{"compound": "BeCdSnPbAs4", "space_group": "I-4", "method": "PBEsol", "BeCdSn2As4–BeCdPb2As4 mixing energy (I-42m endmembers as reference) [meV per atom]": -0.107}